rev-vdW-DF2 predicts that aluminum substituting for tin in a free-standing black-phosphorus-like puckered SnS monolayer has a most stable charge with Fermi level in mid gap of 1 e.